First-principles data

Q: What does DFT (PBEsol) give for trigonal Mg2PbCl6 (P-31m, no. 162)?
A: The calculated smallest valence-to-conduction band gap at the same k-point is 4.168 eV.

Task: estimate the HSE06 hybrid DFT result for tetragonal Pd9Fe7 (I4/mmm, no. 139) (biaxial ε∥ = +0.5%, (110) plane) (remark: not the ground state).
Answer: calculated E_gap 0.00 eV

Task: estimate the PET-OMat-S (machine-learned potential) result for tetragonal MnLi2SiSe4 (I-42m, no. 121).
Answer: atomic volume 23.5 Å³/atom

Q: What does MACE-MPA-0+D3(BJ) (machine-learned potential) give for ZnIn2GeO6 (R3) (-2.4% uniaxial strain along [0001])?
A: The E_strain is 3.469 meV per atom and the uniaxial stress σ (positive in tension) is -4.047 GPa.